First-principles data

HCOOH* → HCO* + OH* on CH3-precovered Ru(0001) (5.9 CH3/nm²) (slab area 1.02 × 10⁻¹⁴ cm² per cell) was studied in r²SCAN+rVV10//rev-vdW-DF2 (remark: the same calculation in rev-vdW-DF2 missed its lab check on clean surfaces' barriers; any barrier to entering the layer is left out), where its TS energy vs. gas-phase reactant equals -0.53 eV.